Calculated properties

| Formula | Symmetry | Theory | Volume [Å³/atom] |
|---|---|---|---|
| Hf3SeTe5 | P3m1 | rev-vdW-DF2 | 29 |